r2SCAN run on SrB₄O₇ (space group No. 18) finished: mass per unit volume = 4.02 g/cm3, ΔE vs. competing phases = 12 meV/atom, E_coh = 6.68 eV/atom [experiment: SrB4O7 (Pmn21): density = 4 g/cm³]
r2SCAN run on Pt₂IrCo₂ (space group No. 139) finished: E_f = -0.04 eV/atom
r2SCAN+rVV10 run on SnK₄Se₄(211) slab (space group No. 218) finished: surface energy = 0.40 J/m²
r2SCAN+rVV10 run on Ac2Te3 (space group Fddd), no spin finished: E_f = -1.80 eV/atom
r2SCAN run on La₄Si₄O₁₃ (space group No. 4) finished: K0 = 102 GPa
r2SCAN run on Ca2Ce4HfN8 (space group I4/mmm) finished: total magnetic moment per atom = 0.00 μB per atom
LDA run on Mg3Cu2 (space group C2/m) finished: mass per unit volume = 4.10 g/cm3, ΔE vs. competing phases = 68 meV/atom, density of states at the Fermi level = 0.32 per eV per atom
r2SCAN run on WGe2 (space group I4/mmm) finished: volume per atom = 15.1 A^3/atom
r2SCAN run on MoTeSe (space group No. 58) finished: volume per atom = 24.4 A^3/atom
HSE06 run on InAsO₄ (space group No. 152) finished: E_f = -1.40 eV/atom [experiment: InAsO4 (phase not stated): formation enthalpy = -233.8 kcal/mol, or -1.69 eV/atom (298 K)]
optB86b-vdW run on LiCsO (space group No. 62) finished: volume per atom = 19.2 A^3/atom
r2SCAN+U run on Fe₅CaO₉ (space group No. 14) finished: K0 = 178 GPa
r2SCAN run on Ba3Nb8HO13 (space group Cmmm) finished: mass per unit volume = 6.78 g/cm3, ΔE vs. competing phases = 38 meV/atom, E_coh = 6.47 eV/atom, density of states at the Fermi level = 0.20 per eV per atom
r2SCAN run on ordered K₀.₅Na₀.₅TaO₃ (space group No. 146) finished: volume per atom = 12.5 A^3/atom
r2SCAN run on SnZnBa₆O₂(010) slab (space group No. 51) finished: r²SCAN adsorption energy of H = -0.98 eV, r2SCAN Ead(NH₂) = -1.35 eV, r2SCAN adsorption energy of H relative to that of NH₂ = 0.37 eV
r2SCANh run on Sn₄MoBa₁₂P₁₁ (space group No. 1) (remark: the magnetic order is undecided) finished: largest atom-resolved magnetic moment = 2.10 μ_B, spontaneous magnetization = 0.04 T, lowest energy among non-FM spin configurations, referenced to FM = 1 meV per magnetic atom